Simulation summary

With PET-OMat-S (machine-learned potential), we obtain for cubic Li2CdSn (No. 225) a lowest optical phonon at the zone centre (negative if imaginary) of 70.46 cm⁻¹.
Calculations on monoclinic wolframite scandium niobate (+2% isotropic strain within the (001) plane) with rSCAN (remark: doubtful) yield a hole mass (harmonic mean over directions) of 2.700 m_e.
With GGA-PBE, we obtain for a two-dimensional structure of tungsten ditelluride (WTe2) an electron affinity of 3.11 eV.
Calculations on Pb2SrCaTi4O12 (I4/mmm) with PBE0 yield a calculated smallest direct gap of 4.090 eV.
Calculations on orthorhombic ZrPtSi2 (No. 51) with revPBE (remark: doubtful: it includes the strain energy of another functional's geometry) yield a formation energy of -0.64 eV per atom.
Calculations on tetragonal Ba2PVO6 (No. 123) with GGA-PBE yield a density of 6.129 g/cm³, a mean distance to the nearest neighbour of 2.039 Å, a lattice constant a of 3.939 Å, a lattice constant c of 7.901 Å and a mean distance from the P site to its 6 nearest neighbours of 1.870 Å.
Calculations on cubic magnesium telluride (MgTe) (No. 216) with GGA-PBE yield a density of 3.660 g/cm³, a mean distance to the nearest neighbour of 2.818 Å, a lattice constant a of 6.508 Å and a mean distance from the Mg site to its 4 nearest neighbours of 2.818 Å. Measurements on it find a = 6.42 Å (zincblende). Measurements on MgTe (hexagonal, P63mc) find a density of 3.86 g/cm³.
Calculations on rhombohedral Ti2RuFeO6 (No. 146) (under 1.5 GPa pressure) with GGA-PBEsol yield a change in volume of -0.593 %.